Simulation summary

crystal & symmetry & case & theory & remark & result \\
\hline
amorphous phase of In-Ga-Zn-O with 2:2:1 cation stoichiometry & - & O atom (neighbours Ga at 1.95 Å (which has 5 O), Zn at 2.09 Å (5 O), In at 2.11 Å (5 O), In at 2.15 Å (6 O)), sample 6, generated by quenching, no defect introduced & HSE06 ΔSCF on r2SCAN geometries & not checked against measurements; a learned potential made the glass & core-level O 1s binding-energy shift (relative to its element's mean in the defect-free film) -0.12 eV \\
indium gallium zinc oxide & #160 & Ge incorporated on the In sublattice (GeIn), best-case growth conditions for incorporation, μ_Ge = 0 eV and μ_In = -0.34 eV with the elemental standard states as zero & r2SCAN with HSE06 band edges & not checked against measurements & formation energy with Fermi level at valence band top (charge +1) -2.10 eV; formation energy with Fermi level in mid gap -0.59 eV \\
bare Mo(110) & - & reaction C4H4N* + H2 → pyrrole + H* at a full inhibitor layer of pyrrole (bound by pyrrole → C4H4N* + ½ H2; 4.6 per nm²), 1.54 nm² cell, gas at 10 Pa & transition-state theory on rev-vdW-DF2//r2SCAN+rVV10 & r2SCAN+rVV10 missed its lab check on layers' densities and losses; a higher saddle may lie on the way & Arrhenius activation energy of the reaction from the adsorbed state (250 °C) 0.67 eV; log10 of the rate constant of the reaction from the adsorbed state in s⁻¹ (250 °C) 4.5; log10 of the reverse rate constant in s⁻¹ (250 °C) 3.9; log10 of the reaction probability per collision (250 °C) -8.4 \\
amorphous Si$_{40}$O$_{70}$ (SiOₓ, x = 1.75) & - & reaction Si-O + H2O → Si-OH + H-O of one molecule with one Si-O bond, at a typical Si–O–Si linkage of 127°, breaking bond 1.62 Å, target Si bonded to 4 O, leaving O to 2 Si & transition-state theory on r2SCAN+rVV10 & not checked against measurements; the glass is a bond-switching model; no tunnelling or back reaction & log10 of the prefactor in s⁻¹ (including the zero-point term, 25 °C) 12.4; log10 of the rate constant in s⁻¹ (once the molecule is beside the bond, 400 °C) -1.1; log10 of the rate per bond in s⁻¹ (in equilibrium with the gas at 1 bar, 400 °C) -4.5; log10 of the prefactor in s⁻¹ (including the zero-point term, 400 °C) 11.5; log10 of the rate constant in s⁻¹ (once the molecule is beside the bond, 900 °C) 3.9; log10 of the rate per bond in s⁻¹ (in equilibrium with the gas at 1 bar, 900 °C) -0.4 \\
one Mn atom on free-standing pristine monolayer 1T-HfSe2 & - & - & r2SCAN+rVV10 & this method missed its lab check; may not be converged & binding energy (at its deepest site, against the free atom, positive if bound) 2.08 eV; energy relative to the free atom (at the transition state for passing through) 0.07 eV; energy relative to bulk Mn (at its deepest site) 1.38 eV; energy relative to bulk Mn (at the transition state for passing through) 3.53 eV \\
wurtzite AlN containing 8.33 at.% indium relative to total cations & - & stress-free, single Al$_{44}$In$_{4}$N$_{48}$ special quasirandom structure, lowest-barrier path found without constraints for polarization reversal in 48 formula units & HSE06 on r2SCAN+rVV10 geometries & - & calculated band gap (at the transition state) 4.46 eV \\
water-induced Si–O bond scission in the SiGe-oxide model cluster SiF$_{3}$-OGe(OH)$_{3}$ in aqueous media & - & extra explicit H2O: 3, medium: pure water, mechanism: associative & LC-ωPBE-D3(BJ)/SMD//B3LYP-D4 & this method missed its lab check & Gibbs energy of the third intermediate relative to the separated reactants (adduct, 25 °C) 17.3 kJ/mol; Gibbs energy of the fourth transition state relative to the separated reactants (Si-O breaks, 25 °C) 31.1 kJ/mol; Gibbs energy of the product complex relative to the separated reactants (25 °C) 11.7 kJ/mol \\
rearranged form of bare β-Si3N4(0001), after replacing 2 N by 3 O at 2.7 places per nm² & - & surface area of 1.50 nm² per cell & RPBE//r2SCAN+rVV10 & a rebuilt layer, which a real surface needn't reach & shift of the vacuum level from the unmodified surface (against the potential deep in the slab) 0.21 eV \\
amorphous phase of In-Ga-Zn-O with 4:1:1 cation stoichiometry & - & In atom (bonded to 6 O; 3.60 Å from the defect) at interstitial H (charge -1; as H on metal; nearest metals In at 1.7 Å, In at 2.1 Å, In at 3.1 Å, Ga at 3.2 Å and Ga at 3.4 Å) & HSE06 on r2SCAN geometries & such values missed their lab check, which had only other elements; a learned potential made the glass; usually not the lowest form at this charge & quadrupole coupling C_Q of ¹¹⁵In -150 MHz \\
Hf$_{2}$Si$_{2}$O$_{5}$N$_{2}$ in non-crystalline form & - & reaction Si-N + HF → Si-F + H-N of one molecule with one Si-N bond, one reaction site chosen for its low-lying saddle point, scissile bond 1.69 Å, target Si with a first shell of 3 O and 1 N, leaving N with 1 Si and 3 Hf at 95°, 97° and 138° to the scissile bond & PBE0-D3(BJ) on r2SCAN+rVV10 geometries & a learned potential made the glass & calculated gap of the cell at Γ (before the molecule comes) 4.96 eV \\
perovskite SrHfO$_{3}$ supercell of 8 formula units with 2 Hf replaced by Nb and 1 Sr removed & - & most stable configuration found, fully relaxed, P1 symmetry, pseudocubic a ≤ b ≤ c & PBEsol on r2SCAN+rVV10 geometries & this method missed its lab check & optical permittivity along a 4.69; optical permittivity along b 4.67; optical permittivity along c 4.73 \\
the gas-phase dissociative electron attachment e⁻ + BCl3(PMe3) → BCl2(PMe3)⁻ + Cl & - & - & r2SCAN-D4//ωB97X-D3(BJ) & not checked against measurements & thermochemical threshold energy at 0 K 4.38 eV \\